First-principles data

According to GGA-PBEsol, KScC₂O₆ (R3̄, #148) has an elastic stiffness constant C33 of 40.01 GPa, an elastic stiffness constant C44 of 15.01 GPa, a νH of 0.283, a longitudinal acoustic velocity (polycrystalline average) of 5.519 km s⁻¹, a transverse acoustic velocity vT in polycrystalline form of 3.038 km s⁻¹ and a ΘD (elastic) of 431.2 K.
At the GGA-PBEsol level, MgNbPd₆ (P4/mmm, #123) shows an elastic stiffness constant C33 of 241.9 GPa, an elastic stiffness constant C44 of 108.1 GPa, a νH of 0.304, a longitudinal acoustic velocity (polycrystalline average) of 5.246 km s⁻¹, a transverse acoustic velocity vT in polycrystalline form of 2.784 km s⁻¹ and a ΘD (elastic) of 376.2 K.
According to PBEsol+U, ordered Mg₀.₅Zn₀.₅BeS₂ (P4̄2m, #111) has an elastic stiffness constant C33 of 126.2 GPa, an elastic stiffness constant C44 of 46.44 GPa, a max. Γ phonon freq. (computed cell) of 560.5 cm-1, a νH of 0.298, a longitudinal acoustic velocity (polycrystalline average) of 6.768 km s⁻¹ and a transverse acoustic velocity vT in polycrystalline form of 3.628 km s⁻¹.
At the GGA-PBEsol level, La₂Zn₂I (P6̄m2, #187) shows an elastic stiffness constant C33 of 70.61 GPa, an elastic stiffness constant C44 of 35.51 GPa, a direction-averaged ωp of 2.949 eV, a bare in-plane plasma frequency ωp,ab of 2.681 eV, a Drude plasma energy ħω_p along the c axis of 3.422 eV and a ρ × λ (directional average) of 18.31 10⁻¹⁶ Ω m².